{"formula": "Ni-Au-Zn compound NiAu₂Zn₃", "case": "slab model of the (101) surface, thickness ≈ 9 Å, indices referred to the ordered cell, Pd substituted for the outermost Au", "xc": "GGA-PBEsol", "E_vac − EF [eV]": 4.45}
{"formula": "Mg₃Cd₃S₄Te₂", "sg": "No. 156", "case": "Sb on the Te site (next to 3 Cd and 1 Mg), 1 out of 8", "xc": "SevenNet-0 (machine-learned potential)", "substitutional energy [eV]": 1.02}
{"formula": "K6H4ClF", "sg": "C2/m", "xc": "r²SCAN", "remark": "doubtful", "harmonic average of the effective mass of holes over crystal directions [m0]": 3.284}
{"formula": "Ta-V-Pt compound Ta₅VPt₂", "sg": "No. 115", "xc": "GGA-PBEsol", "density of electronic states g(E) within roughly 0.4 eV on either side of the Fermi level [states/eV per atom]": 1.032, "spin polarisation in the vicinity of the Fermi level [%]": 5.19, "largest local magnetic moment (spin contribution) [Bohr magnetons]": 0.488}
{"formula": "Mo7Ni", "sg": "Im-3m", "case": "neutral Ni vacancy, 32-atom cell, Mo-rich", "xc": "DFT-LDA", "remark": "doubtful: it includes the strain energy of another functional's geometry", "defect formation energy [eV]": 3.44}
{"formula": "Sc-Ir compound Sc₂Ir", "sg": "No. 227", "case": "Co on the Ir site, 1 out of 8", "xc": "GGA-PBEsol", "substitutional energy [eV]": 1.49}
{"formula": "magnesium beryllium zinc oxide (MgBeZn₂O₄)", "sg": "No. 121", "case": "neutral Zn vacancy defect, 40 atoms/cell", "xc": "PBEsol+SOC", "net magnetic moment of the simulation cell (spin only) [Bohr magnetons]": 1.999, "largest local magnetic moment (spin contribution) [Bohr magnetons]": 0.267, "largest single-atom μ_orb (magnitude) [Bohr magnetons]": 0.002}
{"formula": "cubic CdO₂", "sg": "No. 205", "case": "N on the O site, 1 out of 16", "xc": "GAM", "net magnetic moment of the simulation cell (spin only) [Bohr magnetons]": 1, "largest local magnetic moment (spin contribution) [Bohr magnetons]": 0.410}
{"formula": "In₃GaAl₂N₄P₂", "sg": "No. 5", "xc": "SevenNet-l3i5 (machine-learned potential)", "vL (polycrystal) [km s⁻¹]": 5.602, "speed of sound (shear waves, polycrystal) [km s⁻¹]": 2.752, "elastic-constant Debye temperature TD [K]": 363.2}
{"formula": "scandium germanide (ScGe₂)", "sg": "No. 15", "case": "Hf on the Sc site, 1 out of 10", "xc": "SevenNet-0 (machine-learned potential)", "substitutional energy [eV]": 0.29}
{"formula": "hafnium zirconium tin sulfide (Hf₂ZrSnS₈)", "sg": "No. 12", "case": "2D sheet, 1L", "xc": "rVV10", "energy of cleavage [J/m²]": 0.35}
{"formula": "Sr2CoPdN", "sg": "P4/mmm", "case": "Ba substituting for Sr, 1 in 12", "xc": "SevenNet-l3i5 (machine-learned potential)", "substitutional energy [eV]": 0.10}
{"formula": "lanthanum nickel copper germanide (La₂NiCuGe₂)", "sg": "No. 187", "xc": "SevenNet-l3i5 (machine-learned potential)", "heat of formation [eV atom⁻¹]": -0.71}
{"formula": "magnesium mercury selenide (Mg₃Hg₂Se₅)", "sg": "No. 119", "case": "Sb on the Se site (next to 4 Hg), 1 out of 25", "xc": "rVV10", "remark": "doubtful: it includes the strain energy of another functional's geometry", "substitutional energy [eV]": 1.25}
{"formula": "rock-salt ZnO", "sg": "No. 225", "case": "neutral Zn vacancy defect, Zn-rich limit, 32-atom supercell", "xc": "r²SCAN", "defect formation energy [eV]": 4.38}
{"formula": "titanium tantalum silicide (Ti₅Ta₅Si₆)", "sg": "No. 38", "case": "neutral Ti vacancy defect (8-fold site), relative to the pure elements, supercell of 32 atoms", "xc": "PET-OMat-S (machine-learned potential)", "defect formation energy [eV]": 2.61}